Simulation summary

At the DFT (r2SCAN) level, neutral antisite Ge on the In sublattice (Ge_In) in Sr5InGe2 (Fmmm) (32-atom cell) shows a density of electronic states g(E) within roughly 0.4 eV on either side of the Fermi level of 0.667 states/eV per atom.
According to DFT (r2SCAN), a two-dimensional (2D) nanosheet of Ag2WSe4 (I-42m) (1 layer) has a theoretical VBM–CBM gap of 1.31 eV.
At the DFT-PBEsol level, ordered ZnGeSb0.5As1.5 (C2) shows a mean interatomic distance between arsenic and its 4 nearest neighbouring atoms of 2.455 angstrom and a mean interatomic distance between antimony and its 4 nearest neighbouring atoms of 2.606 angstrom.
According to MACE-MPA-0+D3(BJ) (machine-learned potential), Li2H6PtO6 (P-3) has a cell volume per atom of 7.4 Å^3/atom.
At the DFT (r2SCAN) level, Sc2TiAs3 (110) (I4/mmm) (5.3 Å film) shows a WF of 3.96 eV.
At the HSEsol level, ordered ScTa0.5Nb0.5Ge (001) (P-4m2) (22.1 Å film) (remark: doubtful: it includes the strain energy of another functional's geometry) shows a surface energy per unit area of 1.17 J/m².
At the hybrid DFT (HSE06) level, Zn substituting for Fe (Zn_Fe) in FeAl3Si2 (Pbcn) (25% Zn) shows a density of electronic states g(E) within roughly 0.4 eV on either side of the Fermi level of 0.213 states/eV per atom.
At the hybrid DFT (HSE06) level, ordered Hf0.5Ti0.5ZrO (Pm) shows a theoretical VBM–CBM gap of 0.00 eV.
According to AM05, the (110) surface of Sr2AgGa (P4/mmm) (10.8 Å film) has a WF of 1.66 eV.
According to DFT-PBEsol, MgZr3N (Cmcm) has a density of electronic states g(E) within roughly 0.4 eV on either side of the Fermi level of 0.661 states/eV per atom.
According to r²SCAN+SOC, Nb2W2Mo3 (100) (C2/m) (5.0 Å film) has a WF of 4.01 eV.
At the DFT (LDA) level, Te substituting for Br (Te_Br) in ordered YOBr0.5I0.5 (P4mm) (1 in 4) shows a M_tot per cell of 0.999 μB.
At the r²SCAN+D3(BJ) level, V2W3N5 (P-6m2) shows a density of electronic states g(E) within roughly 0.4 eV on either side of the Fermi level of 0.376 states/eV per atom.
According to DFT (r2SCAN), ordered Ta0.5Nb1.5CN (11-20) (P-6m2) (6.0 Å film) has a WF of 4.02 eV.
At the AM05 level, Ti3FeAl3Si2 (P31m) shows a density of electronic states g(E) within roughly 0.4 eV on either side of the Fermi level of 0.753 states/eV per atom.
At the DFT-PBEsol level, alpha-NdB3O6 (100) (7.9 Å film) shows a surface energy per unit area of 1.23 J/m².
According to DFT (r2SCAN), Hg substituting for Al (Hg_Al) (site 1 of 2) in Al4Zr2C5 (R-3m) (8.33% Hg) has a lattice parameter a of 3.362 angstrom, a c-axis length of 41.63 angstrom, a mean distance between the dopant and its 4 nearest neighbours of 2.266 angstrom and a ΔV_atom/V_atom of 2.787 %.
According to PET-OMat-S (machine-learned potential), PbMn2Cl6 (P-31m) has an E_f of -1.31 eV per atom.
At the DFT-PBEsol level, P substituting for O (P_O) (4-fold site) in TiTa3O6 (R-3) (1 in 24) (remark: doubtful) shows a M_tot per cell of 0.493 μB and a maximum atom-resolved spin moment of 0.023 μB.
According to SevenNet-l3i5 (machine-learned potential), a neutral missing Y atom (V_Y) in Ca3Y (P4/nmm) (32-atom cell, Ca-rich) has an energy of formation of 1.23 eV.
According to rev-vdW-DF2, Pd2Au8Al (P-1) has a density of electronic states g(E) within roughly 0.4 eV on either side of the Fermi level of 0.374 states/eV per atom.
At the HSE06+D3(BJ) level, Br substituting for Te in Ga4TeSe3 (Pmn21) (1 in 4) shows a theoretical energy of the lowest unoccupied state relative to the highest occupied state of 0.000 eV.
At the HSE12s level, Ag substituting for Au (Ag_Au) (next to 6 Al and 4 Au) in Au3Al2 (Pnma) (1 in 24) shows a density of electronic states g(E) within roughly 0.4 eV on either side of the Fermi level of 0.199 states/eV per atom.
At the DFT-PBEsol level, ZrWSi (100) (Pnma) (10.4 Å film) shows a surface energy per unit area of 3.34 J/m².
According to DFT (r2SCAN), Ag3BiSe4 (C2/m) has a lattice parameter a of 11.01 angstrom, a b lattice parameter of 8.083 angstrom and a c-axis length of 4.188 angstrom.
At the DFT-PBEsol level, Ag4Al7 (001) (C2/m) (6.6 Å film) shows a surface energy per unit area of 1.12 J/m².
At the rVV10 level, P substituting for Se (P_Se) (site 2 of 5) in ordered HfS0.6SeTe0.4 (P3m1) (1 in 15) shows a density of electronic states g(E) within roughly 0.4 eV on either side of the Fermi level of 0.196 states/eV per atom.
At the r²SCAN+D3(BJ) level, a two-dimensional (2D) nanosheet of HfW2O8 (P-3m1) (3 layers) shows a theoretical direct gap Eg,dir of 4.318 eV.
According to DFT-PBEsol, YCu4As2 (001) (P42/mnm) (9.7 Å film) has a WF of 4.18 eV.
According to PET-MAD-S 1.6 (machine-learned potential), CsNaSb (I4/mmm) (remark: without LO-TO splitting) has a maximum zone-center phonon frequency (no LO-TO splitting) of 206 cm-1.
At the DFT (r2SCAN) level, MgPb2S3 (001) (Immm) (12.2 Å film) shows an electron affinity of 3.22 eV.
At the DFT (r2SCAN) level, SnNi2S3 (P-3m1) (remark: doubtful) shows an E_f of -0.45 eV per atom.